Computed values

| Compound | Space group | System | Functional | Remark | Te 3d core-level shift with respect to Te_P in the +1 charge state [eV] | Initial-state term of ΔEB(Te 3d) (reference: Te on the P site, defect charge +1) [eV] | Core-hole screening contribution to the Te 3d binding-energy shift with respect to substitutional Te_P with charge +1 [eV] |
|---|---|---|---|---|---|---|---|
| zinc-blende GaP | F-43m, No. 216 | Te-Si pair (Te_P–Si_Ga), charge 0, atom: Te with 3 Ga at 2.61 Å, part of the defect | r2SCAN ΔSCF | such values missed their lab check, which had only other elements; one k-point can split like atoms by about 0.3 eV | -0.78 | -0.82 | 0.04 |